First-principles data

Compound, Symmetry, Case, Theory, Remark, Result
amorphous Al2O3 with 7.2 OH per 100 Å² of surface, -, "Mo(CO)6 adsorbed on a full inhibitor layer of 2,2,6,6-tetramethyl-3,5-heptanedione (enol) (bound by Hthd + OH* → C11H19O2* + H2O; 1.8 per nm²), less one molecule per cell,, 1.11 nm² cell, gas at 10 Pa", transition-state theory on rev-vdW-DF2//r2SCAN+rVV10, not checked against measurements; one patch of a glass that a learned potential made; the slab has a lower form; with estimated vibrations, "common logarithm of the fraction of sites occupied by the intact molecule at equilibrium at 250 °C, disregarding reactions -8.0"
clean (2×2)-reconstructed AlN(000-1) with aluminum adatoms, -, "reaction NH3(g) → NH2* + H* (dissociative adsorption; NH2 goes to the Al adatom and H to the N rest atom) at an adatom and the nearest rest atom (bare Al and bare N), 1.00 nm² cell", HSE06-D3(BJ)//r2SCAN+rVV10, r2SCAN+rVV10 missed its lab check on barriers, activation energy from the adsorbed state 0.38 eV; apparent activation energy (TS relative to the separated reactants) -1.52 eV; activation energy for the back reaction 1.72 eV
Si, Fd-3m, "ordered alloy with B on 1 of 32 Si sites, neutral Si31B cell of symmetry I-43m, in tension along [111], other stresses relaxed", r2SCAN, on a k-mesh that may miss the band edges, "calculated E_g at a tensile strain of 12.5% (highest filled to lowest empty state, 0 if the impurity supplies carriers) 0.00 eV; calculated E_g at a tensile strain of 15% (highest filled to lowest empty state, 0 if the impurity supplies carriers) 0.00 eV; calculated E_g at a tensile strain of 16.2% (highest filled to lowest empty state, 0 if the impurity supplies carriers) 0.00 eV; calculated E_g at a tensile strain of 16.9% (highest filled to lowest empty state, 0 if the impurity supplies carriers) 0.00 eV"
gas-phase ligand exchange CuCl + SiH3N(CH3)2 → Cu(N(CH3)2) + SiH3Cl, -, -, ωB97X-D3(BJ), -, reaction entropy change ΔS at 298 K and a pressure of 1 bar 3.0 J/(mol K); vibrational zero-point term in Δ_rH -3.7 kJ/mol
amorphous HfO2 with 6.7 OH per 100 Å² of surface, -, "MoCl5 adsorbed on a full inhibitor layer of ethanol (bound by EtOH + OH* → C2H5O* + H2O; 5.9 per nm²), 1.19 nm² cell, gas at 10 Pa", transition-state theory on r2SCAN+rVV10, not checked against measurements; one patch of a glass that a learned potential made; with estimated vibrations, "common logarithm of the fraction of sites occupied by the intact molecule at equilibrium at 400 °C, disregarding reactions -8.4"
cubic Ir (iridium), Fm-3m, "under a constant hydrostatic pressure of 8 GPa, in tension along [100], other stresses relaxed, stress and strain counted from the hydrostatic state", r2SCAN, -, separation of the neighboring iridium atoms pulled apart most under tensile loading to 0% strain 2.700 angstrom; separation of the neighboring iridium atoms pulled apart most under tensile loading to 1% strain 2.709 angstrom; separation of the neighboring iridium atoms pulled apart most under tensile loading to 2.5% strain 2.725 angstrom; separation of the neighboring iridium atoms pulled apart most under tensile loading to 5% strain 2.751 angstrom; separation of the neighboring iridium atoms pulled apart most under tensile loading to 7.5% strain 2.779 angstrom; separation of the neighboring iridium atoms pulled apart most under tensile loading to 10% strain 2.808 angstrom
Re(0001) with 1.0 O/nm² on the terrace, -, "etch step *ReO2 + *O → ReO3(g) (the Re is an adatom, and takes O from the terrace), 1.05 nm² cell", RPBE//r2SCAN+rVV10, not checked against measurements; the open-shell product is less sure, ΔE_r for forming the separated products 3.80 eV; desorption energy of the gaseous reaction product 3.31 eV; desorption energy of the gaseous product from its lowest adsorbed form found 3.14 eV
bixbyite In2O3, Ia-3, "Br on O's site, in its lowest form at each charge", r2SCAN, not checked against measurements, "relaxation volume ΔV_rel of the +3 charge state, Fermi energy at the valence band edge 21.0 Å^3; trace of the relaxation volume tensor for q = +3, E_F at the CBM 37.2 Å^3; minimum dE_f/dε over defect orientations for biaxial tensile strain in the (001) plane, q = +3, E_F at the VBM -279 meV/%; upper bound over defect orientations of the formation energy change per unit tensile biaxial strain in the (001) plane, charge +3, Fermi level at VBM -134 meV/%; strain sensitivity of the defect formation energy under [110] uniaxial tensile stress, signed minimum over orientations (q = +3, Fermi level at VBM) -96 meV/%; formation energy change per unit tensile strain under [110] uniaxial stress, highest value over orientations, q = +3, E_F at the valence band maximum -21 meV/%"
bare TiN(100) slab, -, "reaction [Cl]* + Ru(EtCp)2 → EtCp* + [Cl]Ru(EtCp) (Ru(EtCp)2 = bis(ethylcyclopentadienyl)ruthenium) at a full inhibitor layer of dichlorodimethylsilane (bound by SiMe2Cl2 → SiC2H6Cl* + Cl*; 1.7 per nm²), less one molecule per cell,, 1.78 nm² cell", r2SCAN+rVV10, -, "q_B(reacting Ti, TS) from Bader charge analysis 1.87 e; q_B(reacting Cl, TS) from Bader charge analysis -0.72 e; q_B(reacting Ru, TS) from Bader charge analysis 0.72 e"
gaseous germanium dichloride (GeCl2), -, "Ge atom (bonded to 2 Cl), isolated molecule", HSE06 ΔSCF on r2SCAN+rVV10 geometries, a 3p hole stands in for the 3d one, germanium 3d5/2 ionisation energy referred to the vacuum level and calibrated against one measured line 38.67 eV; ΔBE(Ge 3d5/2) vs. gas-phase GeH4 (reference Ge bonded to 4 H) 1.82 eV
"loss of one H atom from adsorbed CH3CH(C)NCHCNC(CH2)CH2 to the Ni(111) surface, leaving CH3CH(C)NCHCNC(CH)CH2* and H*", -, -, harmonic transition-state theory on rev-vdW-DF2, this method missed its lab check on barriers, "log10 of the forward rate constant in s⁻¹ at 200 °C 3.6; log10 of the forward rate constant in s⁻¹ at 300 °C 5.4; log10 of the forward rate constant in s⁻¹ at 400 °C 6.6; log10 k_b (s⁻¹ per site, unit coverages) at 300 °C 8.1"
intermediate in the gas-phase exchange of ligands between IrCl(CO)3 and AlH(CH3)2 to give IrH(CO)3 and Al(CH3)2Cl, -, "singlet, with both the old and the new bonds, off the path", ωB97M-V//ωB97X-D3(BJ), not checked against measurements, "enthalpy minus the summed enthalpies of the isolated reactants, all at 298 K -170.0 kJ/mol"
β-Si3N4(0001) with 6.0 NH2/nm² and 6.0 NH/nm², -, "band of the antisymmetric N-H stretch of NH2 bonded to Hf and Si (mixed with the N-H stretch of weakly hydrogen-bonded NH bonded to two Si; one mode per cell) at the reacting site after the step N-H* + Hf(NEtMe)4 → N-Hf(NEtMe)3* + HNEtMe, 1.5 nm² cell", rev-vdW-DF2, not checked against measurements; the product may have lower forms, IR intensity per cell with the field normal to the surface 4.7 km/mol
second activated complex in the rupture of the Si–N bond of Si(NH2)3–NHSiH3 (a cluster mimicking silicon nitride) by NH2O⁻ in aqueous medium, -, "3 further explicit waters, etchant at 1 mol/L, associative path; at this point: H transfer", ωB97M-V/SMD//B3LYP-D4, -, Si-N Wiberg bond order (bond to the leaving group) 0.43; partial charge on the central Si from IAO population analysis 1.69 e; net atomic charge of the leaving N from IAO population analysis -1.03 e
gaseous WCp2H2, -, name: bis(cyclopentadienyl)dihydridotungsten, ωB97X-D3(BJ), -, smallest tungsten–carbon internuclear separation (central atom to ligand) 2.222 angstrom; largest W–C separation between centre and ligand 2.339 angstrom; W–H interatomic distance (central atom to ligand) 1.702 angstrom; angle subtended at W by the centres of the cyclopentadienyl rings 151 deg; ∠(Cp_cent–W–H) 101 deg; H–W–H angle 78 deg
gas-phase reaction GeH2(NHMe2) → GeH2 + HNMe2, -, -, a collision-limit estimate on ωB97M-V//PBE0-D3(BJ), not checked against measurements, upper-limit estimate of log10(k_∞ / s⁻¹) at T = 200 °C 5.0; upper-limit estimate of log10(k_∞ / s⁻¹) at T = 300 °C 7.2; upper-limit estimate of log10(k_∞ / s⁻¹) at T = 400 °C 8.7
ZnO (P63mc) with Sb on 2.78% of the Zn sites (1.2×10²¹ cm⁻³), -, "periodic array of neutral dopants, at the undoped r2SCAN lattice, site symmetry 3m, no spin-orbit coupling", LAK on r2SCAN geometries, "not checked against measurements; another form is close in energy, and other methods may prefer it", doping-induced shift of the lowest VBM-derived level -0.466 eV; spectral weight of the lowest VBM-derived level 8 %; valence band edge shift due to doping (second split component from the bottom) 0.045 eV; second-lowest-sublevel spectral weight of the split valence band edge E_v 79 %
the aqueous cleavage of the Si-H bond of SiH(SiH3)2-H (a cluster model of silicon) by OH⁻ with N(CH3)4⁺, -, "3 further explicit waters, etchant at 1 mol/L, its parts already together, associative path", LC-ωPBE-D3(BJ)/SMD//B3LYP-D4, this method missed its lab check, "ΔG_RC relative to isolated reactants (T = 25 °C) 22.8 kJ/mol; free energy of the Si–O bond-forming transition state TS1 relative to the isolated reactants at 25 °C 53.4 kJ/mol; ΔG for forming the first intermediate, an adduct, from the separate reactants at 25 °C 41.3 kJ/mol; G(INT2) − G(separated reactants) at 25 °C (bond broken, new group on the center) 57.2 kJ/mol; Gibbs free energy of the product complex relative to the separated reactants at 25 °C -45.9 kJ/mol"
quartz (silicon(IV) oxide), P3_221, "interstitial Li (Li_{i}), charge +1, atom: O with 2 Si at 1.65 Å and 1 Li at 1.98 Å, 2.0 Å from the defect", r2SCAN ΔSCF, such values missed their lab check, O 1s BE shift vs. pristine crystal 1.48 eV; initial-state term of ΔE_B(O 1s) (defective minus perfect crystal) 1.54 eV; final-state relaxation contribution to the O 1s BE shift from the perfect-lattice value -0.06 eV
otherwise H-covered Si(001)-2×1, -, "reaction BH3(g) → BH2* + H* (dissociative adsorption) at the two atoms of one dimer (bare Ge and bare Ge), 2.36 nm² cell", RPBE//r2SCAN+rVV10, r2SCAN+rVV10 missed its lab check on barriers, activation energy from the adsorbed state 0.09 eV; apparent activation energy (TS relative to the separated reactants) -0.95 eV; activation energy for the back reaction 0.25 eV
[Zn(CH3O3S)(H2O)5]⁺ in aqueous solution, -, "octahedral, singlet, ligand bound by 1 sulfuryl O; ligand, in any protonation state: methanesulfonate", B3LYP-D4/C-PCM with no outer waters, -, harmonic wavenumber of the highest-frequency mode 3823 cm⁻¹
charge-compensated Mg-doped tetragonal ZrO2 (P42/nmc) with Mg on 3.12% of cation sites and vacancies on 1.56% of O sites, -, "clamped to the polar phase's (001) plane at -1% biaxial strain, in its own lowest orientation, one quasi-random Zr31MgO63 cell", r2SCAN, the same calculation in r2SCAN+rVV10 missed its lab check, "orientationally averaged static dielectric constant, clamped cell 49.4; zero-frequency out-of-plane permittivity, strain-clamped, with in-plane fourfold axis 68.0; minimum principal value of the static relative permittivity tensor at fixed strain 18.8; middle principal static relative permittivity at fixed strain 59.6; largest principal low-frequency dielectric constant, clamped (fixed strain) 69.7"
gas-phase DEA reaction C2F3Cl + e⁻ → CF2CCl⁻ + F, -, parent molecule: chlorotrifluoroethylene, CCSD(T)//ωB97X-D3(BJ), not checked against measurements, minimum energy thermochemically required for the reaction at 0 K 2.55 eV
"Si–O hydrolysis (cluster: SiF3-OSiH3, model for: SiO2, reagent and solvent: water)", -, "3 further explicit waters, in pure water, associative path", DLPNO-CCSD(T)/CBS//B3LYP-D4 plus ωB97M-V/SMD solvation, this method missed its lab check, "ΔG_RC relative to isolated reactants (T = 25 °C) 24.2 kJ/mol; free energy of the Si–O bond-forming transition state TS1 relative to the isolated reactants at 25 °C 35.7 kJ/mol; ΔG for forming the first intermediate, an adduct, from the separate reactants at 25 °C 20.6 kJ/mol; relative Gibbs energy of the adduct INT2 (25 °C, separated reactants as zero) 21.5 kJ/mol; ΔG‡ for Si-O cleavage with H transfer via TS3 measured from the separated reactants at 25 °C 35.7 kJ/mol; Gibbs free energy of the product complex relative to the separated reactants at 25 °C 31.3 kJ/mol"
amorphous InGaZnO4, -, "Zn atom (neighbours O at 1.88, 1.88 and 1.89 Å; nearest metal Zn at 3.07 Å; 2.21 Å from the defect) at an O vacancy (charge +2; the missing O was bonded to 2 In and 2 Zn; nearest metals Zn at 2.2 Å, In at 2.3 Å, In at 2.4 Å, Zn at 2.5 Å and Zn at 3.4 Å)", r2SCAN, "not checked against measurements; a learned potential made the glass; without the cell's charged background, about 0.2 eV higher per unit of positive charge; with the core hole its sign may differ", "initial-state Zn 1s binding energy relative to the average for zinc in the defect-free film 0.76 eV; Zn 1s binding energy shift without final-state effects, relative to the same atom in the absence of the defect 1.12 eV"
α-gallium mononitride, -, "Cr incorporated on the Ga sublattice (Cr_{Ga}), charge +1, spin 1, about C3v symmetry, nucleus: N with 1 Cr at 1.88 Å and 3 Ga at 1.99 Å, 1.88 Å from the atom with the most spin, mean of 4 alike", HSE06, -, isotropic hyperfine parameter A_iso of ¹⁴N -4.68 MHz; axial part b of the ¹⁴N hyperfine interaction (A∥ = a_iso + 2b) -1.07 MHz; ¹⁴N nuclear quadrupole coupling constant 0.07 MHz; ∫(ρ↑ − ρ↓) dV over the atom's Voronoi cell -0.026 electrons; l = 0 projected spin population in the atom's PAW sphere -0.004 electrons; p contribution to the site's PAW-sphere spin magnetisation -0.033 electrons
amorphous In-Ga-Zn oxide (In:Ga:Zn = 1:1:2), -, "O atom (bonded to 2 In and 1 Ga; 2.74 Å from the defect) at interstitial H (charge -1; as a hydroxyl; nearest metals Zn at 2.6 Å, Zn at 2.6 Å, Ga at 2.6 Å, Ga at 2.6 Å and In at 2.9 Å)", r2SCAN, "such values missed their lab check; a learned potential made the glass; metals trap two of the electrons, and in HSE06 such forms are almost never as stable as charge +1; includes a lasting rearrangement of the glass", C_Q(¹⁷O) 3.57 MHz; EFG asymmetry parameter η 0.83
loss of CHF2 from CF3CF2CHF2 to give C2F5 in the gas phase, -, "parent molecule: 1,1,1,2,2,3,3-heptafluoropropane", ωB97M-V//ωB97X-D3(BJ), not checked against measurements, BDE(0 K) 3.94 eV
the reaction AlH3(N(CH3)3)* → AlH2(N(CH3)3)* + H* on Al-terminated RuAl(100) precovered with 22.3 Ru per nm², -, 1.07 nm² cell, RPBE//rev-vdW-DF2, the layer is metastable, "TS energy vs. gas-phase reactant -4.32 eV; change in apparent activation energy relative to the clean surface, both measured from the gas phase -3.88 eV"
gaseous Si(NH2)(OMe), -, name: amido(methoxo)silicon, ωB97M-V without VV10//ωB97X-D3(BJ), not checked against measurements, static electronic polarizability (α_xx + α_yy + α_zz)/3 8.72 Å^3
product complex of the gas-phase protolysis Al(CH3CH(CH3)O)(CH3)2 + HCl → Al(CH3)2Cl + CH3CH(CH3)OH, -, singlet, PW6B95-D3(BJ)//ωB97X-D3(BJ), not checked against measurements, "enthalpy minus the summed enthalpies of the isolated reactants, all at 298 K -130.2 kJ/mol"
"acac loss from adsorbed Zn(C2H5)(acac), giving Zn(C2H5)* + acac*, on Rh(111)", -, acac: acetylacetonate, r2SCAN+rVV10//rev-vdW-DF2, this method puts whole depositions too far uphill; the slab's lower magnetic state isn't used, ΔE of reaction with adsorbates at infinite separation 0.21 eV